Simulation summary

TaS (I4_1md) by DFT-r2SCAN -> density of states within about 0.2 eV of the Fermi level 0.462 states/eV per atom, mean Fermi velocity 5.400 10⁵ m/s, shear modulus (Hill average) 101.6 GPa, Young's modulus (Hill average) 262.5 GPa, elastic constant C11 349.6 GPa, elastic constant C12 156.7 GPa
Co2AgCu (P4mm) by DFT (LDA) -> density of states within about 0.2 eV of the Fermi level 0.720 states/eV per atom, mean Fermi velocity 3.710 10⁵ m/s, spin polarisation near the Fermi level -50.66 %, largest spin moment on one atom 1.530 μB, magnetocrystalline anisotropy (positive for an easy axis) -0.100 meV/atom, magnetocrystalline anisotropy per volume (positive for an easy axis) -1.361 MJ/m³
CaAuAs (P-6m2), +2.4% uniaxial strain along [1-100] by DFT-HSE06 -> density of states within about 0.2 eV of the Fermi level 0.167 states/eV per atom, mean Fermi velocity 5.373 10⁵ m/s
Bi (Pnma), pressure: 4 GPa by DFT-PBEsol (remark: doubtful) -> density of states within about 0.2 eV of the Fermi level 0.392 states/eV per atom
La2Ir4GaPb3 (P-4m2) by r2SCAN+SOC -> density of states within about 0.2 eV of the Fermi level 0.566 states/eV per atom
Ti2Pt3 (Cmcm), ε_[001] = +1.6%, uniaxial by TASK -> density of states within about 0.2 eV of the Fermi level 0.539 states/eV per atom
RhPt5Ag4 (P4/mmm) by DFT-PBEsol -> density of states within about 0.2 eV of the Fermi level 0.959 states/eV per atom, shear modulus (Hill average) 58.81 GPa, Young's modulus (Hill average) 161.0 GPa, elastic constant C11 335.7 GPa, elastic constant C12 129.9 GPa, elastic constant C13 167.9 GPa
rock-salt GaTe (Fm-3m), -0.5% uniaxial strain along [110] by vdW-DF3-opt1 -> density of states within about 0.2 eV of the Fermi level 0.406 states/eV per atom, mean Fermi velocity 11.29 10⁵ m/s
Pd5Ag2Te (I4mm), ε_[001] = -2.4%, uniaxial by DFT-PBEsol -> density of states within about 0.2 eV of the Fermi level 0.454 states/eV per atom, energy relative to the unstrained cell 2.547 meV/atom, uniaxial stress, positive in tension -2.256 GPa
TiNiAl6 (C2/m), pressure: 10 GPa by DFT-r2SCAN -> density of states within about 0.2 eV of the Fermi level 0.363 states/eV per atom
Hf2Co3Ni4 (C2/m), -2.4% biaxial strain in the (010) plane by PBEsol+SOC -> density of states within about 0.2 eV of the Fermi level 0.936 states/eV per atom, largest spin moment on one atom 1.012 μB, largest orbital moment on one atom, in size 0.057 μB
Ba2Zn7Cd (P-4m2), ε_[110] = -2%, uniaxial by DFT-PBEsol -> density of states within about 0.2 eV of the Fermi level 0.701 states/eV per atom, energy relative to the unstrained cell 0.516 meV/atom, uniaxial stress, positive in tension -0.359 GPa
Ru2Al3 (I4/mmm), ε_[100] = -1.5%, uniaxial by DFT-HSE06 -> density of states within about 0.2 eV of the Fermi level 0.184 states/eV per atom
CuCl2, free-standing 2D crystal, -2.4% in-plane uniaxial strain perpendicular to the shortest lattice vector by DFT-PBEsol (remark: doubtful: a missing or small moment may come from starting with too little spin, or none) -> density of states within about 0.2 eV of the Fermi level 1.083 states/eV per atom
LaZr2Ir2 (I4/mmm) by DFT-HSE06 -> density of states within about 0.2 eV of the Fermi level 0.639 states/eV per atom
MoCo3Si4 (R3), (0001) biaxial strain, ε = +1% by OFR2 -> density of states within about 0.2 eV of the Fermi level 0.752 states/eV per atom
Zr2CuAsP (P3m1), pressure: 7.5 GPa by AM05 (remark: doubtful: the cell may not be fully relaxed) -> density of states within about 0.2 eV of the Fermi level 0.514 states/eV per atom
Ti5RuFe4 (P4/mmm), ε_[110] = +0.8%, uniaxial by SCAN -> density of states within about 0.2 eV of the Fermi level 0.189 states/eV per atom
NiFe3O6 (Cmmm), -1.5% uniaxial strain along [001] by MS0 -> density of states within about 0.2 eV of the Fermi level 0.163 states/eV per atom, spin polarisation near the Fermi level -22.23 %, largest spin moment on one atom 4.016 μB
Hf5TaNbC3 (P3m1) by r2SCAN-L -> density of states within about 0.2 eV of the Fermi level 0.556 states/eV per atom
NbRu4Al3 (Cmmm), -1.6% biaxial strain in the (100) plane by DFT-r2SCAN -> density of states within about 0.2 eV of the Fermi level 0.400 states/eV per atom, energy relative to the unstrained cell 10.31 meV/atom, mean in-plane stress, positive in tension -7.574 GPa
Sc5Pt4Sn (P4/mmm) by DFT (LDA) -> density of states within about 0.2 eV of the Fermi level 0.665 states/eV per atom
Mn4NiAl5 (P4/mmm), +2% equibiaxial strain in (100), other strain components zero by DFT-PBEsol -> density of states within about 0.2 eV of the Fermi level 0.512 states/eV per atom, spin polarisation near the Fermi level -33.91 %, largest spin moment on one atom 2.333 μB, energy relative to the unstrained cell 9.690 meV/atom, mean in-plane stress, positive in tension 6.030 GPa
Ni8Zn (I4/mmm) by DFT-PBEsol -> density of states within about 0.2 eV of the Fermi level 1.553 states/eV per atom, spin polarisation near the Fermi level -69.19 %, largest spin moment on one atom 0.509 μB
Rh2RuAl4 (R3m), (0001) biaxial strain, ε = -1% by DFT-r2SCAN (remark: doubtful: the average over energy may be far from the value at the Fermi level itself, and can even change the other way) -> density of states within about 0.2 eV of the Fermi level 0.556 states/eV per atom
CoPd2Zn (P4mm), +0.75% biaxial strain in the (001) plane by DFT (LDA) -> density of states within about 0.2 eV of the Fermi level 0.854 states/eV per atom, mean Fermi velocity 2.934 10⁵ m/s, spin polarisation near the Fermi level -57.73 %, largest spin moment on one atom 1.500 μB, magnetocrystalline anisotropy (positive for an easy axis) 0.101 meV/atom, magnetocrystalline anisotropy per volume (positive for an easy axis) 1.265 MJ/m³
MgHf2B6 (P6/mmm) by HSE03 -> density of states within about 0.2 eV of the Fermi level 0.141 states/eV per atom
Fe2ZrGe2 (I4/mmm) by DFT (LDA) -> density of states within about 0.2 eV of the Fermi level 1.057 states/eV per atom, spin polarisation near the Fermi level -50.00 %, largest spin moment on one atom 1.172 μB
SeTe (C2/m), +2% biaxial strain in the (001) plane by DFT (LDA) -> density of states within about 0.2 eV of the Fermi level 0.341 states/eV per atom, mean Fermi velocity 7.409 10⁵ m/s
Sn4Si2TeSe (P-6m2) by DFT-HSE06 -> density of states within about 0.2 eV of the Fermi level 0.349 states/eV per atom
MgLa3Ce3Sn (P-4m2) by rMS-RPBEl -> density of states within about 0.2 eV of the Fermi level 1.914 states/eV per atom, spin polarisation near the Fermi level 38.16 %, largest spin moment on one atom 1.070 μB
Ca6Tl2O (Fm-3m) by r2SCAN+D3(BJ)-ATM -> density of states within about 0.2 eV of the Fermi level 1.000 states/eV per atom